{"formula": "2H-MoS₂", "sg": "No. 194", "case": "complex formed by S-site N and S-site N, 2H polytype, at the measured lattice, charge 0, atom: Mo with 2 N at 2.03 Å and 4 S at 2.38 Å, 2.0 Å from the defect", "xc": "r2SCAN ΔSCF", "remark": "such values missed their lab check, which had only other elements", "Mo 3d core-level binding energy shift from the defect-free crystal [eV]": 0.15, "initial-state term of ΔEB(Mo 3d) (defective minus perfect crystal) [eV]": 0.17, "screening contribution to the Mo 3d binding-energy shift with respect to the pristine crystal [eV]": -0.02}